According to PBEsol on HSE06 geometries, a complex of oxygen incorporated on the arsenic sublattice and sulfur incorporated on the arsenic sublattice in ZB gallium arsenide (charge +1, spin 1/2, about Cs symmetry, nucleus: As with 4 Ga at 2.43 to 2.46 Å, 6.19 Å from the atom with the most spin) (remark: this charge is never the stable one) has a quadrupole coupling constant e²qQ/h of ⁷⁵As of 20.6 MHz and a ∫(ρ↑ − ρ↓) dV over the atom's Voronoi cell of 0.013 electrons.